DFT results

bare, unpassivated (110) GaAs, surface Ga atom (bonded to 3 As, and to N of the adsorbate; 0.2 Å below the adsorbate-free surface's top heavy atom) beside intact adsorbed Ta(NMe2)5, coverage 0.74 per nm² / PBEsol ΔSCF on r²SCAN+rVV10 geometries (remark: its lab check passed, but had no case like this; its calibration, in a metal, may not carry over) / core-level Ga 2p3/2 binding energy (from the vacuum level of the adsorbate-free surface, calibrated to one measured line): 1121.47 eV